Calculated properties

| formula | space group | system | method | remark | log₁₀ K$_{eq}$ for the pairing reaction X + Y ⇌ XY at 100 °C (dilute limit, concentrations normalized per host atom) | log₁₀ K$_{eq}$ for the pairing reaction X + Y ⇌ XY at 400 °C (dilute limit, concentrations normalized per host atom) |
|---|---|---|---|---|---|---|
| cubic Al | Fm-3m | O_i-S_Al defect pair (S off-center), supercell with 108 lattice sites | RPBE on rescaled r2SCAN geometries | not checked against measurements; takes r2SCAN's k-mesh correction, which is too large for this functional; may include binding to the vacancy beside S; only an order of magnitude, with no vibrational entropy | 4.0 | 2.5 |